crystal, case, theory, remark, "log10 of the rate constant in cm³ molecule⁻¹ s⁻¹ (100 °C, high-pressure limit)", "log10 of the rate constant in cm³ molecule⁻¹ s⁻¹ (200 °C, high-pressure limit)", "log10 of the rate constant in cm³ molecule⁻¹ s⁻¹ (300 °C, high-pressure limit)", "log10 of the rate constant in cm³ molecule⁻¹ s⁻¹ (400 °C, high-pressure limit)"
gas-phase reaction of Ir(CH₂CHCH₂)(CO)₂ with SiH₂Cl₂ giving the oxidative-addition product Ir(CH₂CHCH₂)(SiH₂Cl)Cl(CO)₂, -, transition-state theory with Eckart tunneling on r2SCAN-D4//ωB97X-D3(BJ), the same calculation in ωB97M-V missed its lab check on rates; may be far slower at low pressure, -24.0, -22.2, -21.0, -20.2
bimolecular gas-phase insertion step SiCl₂ + SiH₂I₂ → SiHCl₂SiHI₂, -, transition-state theory with Eckart tunneling on ωB97M-V//ωB97X-D3(BJ), this method missed its lab check on rates; may be far slower at low pressure, -25.7, -23.5, -22.0, -21.0
the gas-phase reaction HfCpCl3 + SiF(OSiH3)3 → HfCl3F + Si(OSiH3)3(cyclo[CHCHCHCHCH]), second reactant: a molecular model of a fluoride; surface modeled: silica, transition-state theory with Eckart tunneling on PW6B95-D3(BJ)//ωB97X-D3(BJ), not checked against measurements, -41.0, -36.0, -32.7, -30.3
gas-phase formation of WO(NH₂NH)Cl₃ and HCl from WOCl₄ and N₂H₄ by protonolysis, -, transition-state theory with Eckart tunneling on PBE0-D3(BJ)//ωB97X-D3(BJ), "the same calculation in ωB97M-V missed its lab check on rates; overstated, as the saddle lies below the reactants", -13.0, -13.4, -13.6, -13.7